Simulation summary

Y2ScInN4 in No. 5 / SCAN0 (remark: doubtful: it includes the strain energy of another functional's geometry) / energy relative to the Pmmm order -20.21 meV/atom
Ni2MnFe in No. 123 / HSE12 (remark: doubtful: it includes the strain energy of another functional's geometry) / energy relative to the Pmmm order 58.57 meV/atom
Ba2AgAuIn in No. 44 / PET-MAD-S 1.6 (machine-learned potential) / energy relative to the Pmmm order 0.826 meV/atom
MgCdB4 in Fmmm / r2SCAN-L (remark: doubtful: it includes the strain energy of another functional's geometry) / energy relative to the Pmmm order -3.935 meV/atom